{"formula": "Na2FeIrO6", "sg": "Cm", "xc": "r2SCAN+U", "B/G": 2.11, "longitudinal sound velocity [km/s]": 6.10, "vt [km/s]": 3.29, "average acoustic velocity [km/s]": 3.67, "θD [K]": 492, "minimum lattice thermal conductivity [W/m-K]": 1.4}
{"formula": "Cu2GaCrO4", "sg": "P-3m1, No. 164", "xc": "r2SCAN+U", "in-plane electron effective mass m*ab [m0]": 0.64, "c-axis electron effective mass [m0]": 0.62}